Task: estimate the BEEF-vdW result for a LaBiO3(100) slab [Pnma] (9.7 Å film).
Answer: electron affinity 3.26 eV

Q: What does EV93 give for a 2D sheet of Pd2SeS3 [Pc] (2 layers)?
A: The electron affinity is 4.14 eV.

Task: estimate the WC result for a KGaPo2(101) slab [I4/mcm] (8.2 Å film).
Answer: electron affinity 3.25 eV

Task: estimate the DFT-PBEsol result for the (010) surface of Ba4SbBr5 [C2/m] (4.9 Å film).
Answer: electron affinity 2.63 eV

Task: estimate the DFT-r2SCAN result for an Al2SiS(110) slab [I-42d] (3.9 Å film).
Answer: electron affinity 3.72 eV

Task: estimate the DFT-PBEsol result for a RaTe(001) slab [Fm-3m] (10.7 Å film).
Answer: electron affinity 2.52 eV

Q: What does r2SCAN+D3(BJ) give for a 2D sheet of VSe2 [R3m] (3 layers) (remark: doubtful)?
A: The electron affinity is 5.25 eV.

Q: What does PBEsol+D3 give for a sheet of BiSbSe2Te [R3m] (1 layer)?
A: The electron affinity is 4.59 eV.

Task: estimate the DFT (LDA) result for a HgZnTe2(110) slab [I-42d] (11.1 Å film).
Answer: electron affinity 4.18 eV

Q: What does TM give for a ScCuSnS3(110) slab [Cmc21] (7.2 Å film)?
A: The electron affinity is 3.71 eV.

Q: What does DFT (LDA) give for a Zn5S3Se2(010) slab [Imm2] (9.7 Å film)?
A: The electron affinity is 4.10 eV.

Q: What does DFT-HSE06 give for the (100) surface of HgZn4STe4 [Imm2] (4.3 Å film)?
A: The electron affinity is 3.04 eV.